DFT results

H-terminated Si0.5Ge0.5(100)-(2×1) (one H per dimer atom), C atom (in CH3O2; bonded to 2 H and 2 O) of reacted HCOOH (turned into CH3O2 (with H from the slab, on Si)), adsorbed at an areal density of 0.82/nm² by PBEsol ΔSCF on r2SCAN+rVV10 geometries (remark: one random arrangement of the alloy; other products may be lower) → EB(C 1s) (adsorbate-free surface E_vac = 0, calibrated to one experimental line) 292.37 eV
a-HfO2 with OH coverage of 6.7 nm⁻², C atom (in CHO2; bonded to H and 2 O) of reacted HCOOH (split into CHO2 (on Hf) and H (on O)), adsorbed at an areal density of 0.84/nm² by HSE06 ΔSCF on r2SCAN+rVV10 geometries (remark: its lab check passed, but had no case like this; one small patch, and a learned potential made the glass; other products may be lower; less sure, as electrons probably drifted into a level that the hole pulls down) → EB(C 1s) (adsorbate-free surface E_vac = 0, calibrated to one experimental line) 293.23 eV
bare, unpassivated (110) RuAl, C atom (in C14H17Ru; bonded to H, 2 C and Ru; one of 4 alike) of reacted Ru(EtCp)2 (split into C14H17Ru (on Al and Ru) and H (on Ru)), adsorbed at an areal density of 1.00/nm² by PBEsol ΔSCF on r2SCAN+rVV10 geometries (remark: its lab check passed, but had no case like this; other products may be lower) → C 1s core-electron binding energy (CEBE) from EF on a scale anchored to one measured line 284.22 eV
(2×2)-O_hcp/Ru(0001) at θ_O = 0.25, C atom (bonded to 3 H and C; one of 4 alike) of intact adsorbed SiH3(NiPr2), adsorbed at an areal density of 0.99/nm² by PBEsol ΔSCF on r2SCAN+rVV10 geometries (remark: its lab check passed, but had no case like this; at best metastable, as a reacted form is lower; the hole is probably overscreened in this small cell) → C 1s core-electron binding energy (CEBE) from EF on a scale anchored to one measured line 284.32 eV
clean Mo(110) surface, C atom (in C2H5; bonded to 3 H and C, and to Mo of the surface; one of 2 alike) of the adsorbed product of the step ZnEt* → Zn* + Et* (earlier: ZnEt2 dissociates at its bond to Et), adsorbed at an areal density of 0.89/nm² by PBEsol ΔSCF on r2SCAN+rVV10 geometries (remark: its lab check passed, but had no case like this; the product may have lower forms) → C 1s core-electron binding energy (CEBE) from EF on a scale anchored to one measured line 285.10 eV
gaseous 2,3-dimethyl-1,3-butadiene (dmbd), C atom (bonded to 2 H and C; one of 2 alike), free molecule by PBEsol ΔSCF on r2SCAN+rVV10 geometries → C 1s core-electron binding energy (CEBE) relative to vacuum after calibration to a single measured line 289.74 eV, C 1s binding energy shift relative to C bonded to 4 H in gas-phase CH4 -1.10 eV
clean Ir(111) surface, C atom (bonded to H, 2 C and Ru; one of 6 alike) of intact adsorbed RuCp2, adsorbed at an areal density of 0.98/nm² by r2SCAN ΔSCF on r2SCAN+rVV10 geometries (remark: its lab check passed, but had no case like this; partly dissociated, with a bond stretched by over 18%; at best metastable, as a reacted form is lower) → C 1s core-electron binding energy (CEBE) from EF on a scale anchored to one measured line 284.32 eV
bare, unpassivated (100) TiN, C atom (bonded to 2 H and 2 C; one of 2 alike) of intact adsorbed BuOH, adsorbed at an areal density of 0.86/nm² by RPBE ΔSCF on r2SCAN+rVV10 geometries (remark: its lab check passed, but had no case like this; the hole is probably overscreened in this small cell) → C 1s core-electron binding energy (CEBE) from EF on a scale anchored to one measured line 286.39 eV